Simulation summary

1. Bi2PbS4 [R-3m, #166], 2D form, 2L: r2SCAN+rVV10 conduction band minimum below the vacuum level 5.22 eV